Simulation summary

Crystal  Symmetry  Method  Remark  Highest polar longitudinal frequency [cm-1]
Mg₁₄ZnNiO₁₆  Pmmm, orthorhombic  r²SCAN+U and HSE06  -  709
HfGeS₄  Cmc2₁, orthorhombic  r²SCAN and r²SCAN+rVV10  -  521
ordered AgGaTe₀.₅Se₁.₅  C2, monoclinic  r²SCAN and r²SCAN+rVV10  -  262
Cr3Ti4(PO4)6  P-1  r²SCAN+U and HSE06  -  1262
FeSc(AsO₄)₂  I-4m2, tetragonal  r²SCAN+U and HSE06  -  962
Ni3Sb4O6F6  I-43m  r²SCAN+U and HSE06  has imaginary modes  775
GeSbSe  C2/m, monoclinic  r²SCAN and r²SCAN+rVV10  -  284
CuTaO₃F  P-1, triclinic  r²SCAN and HSE06  -  1029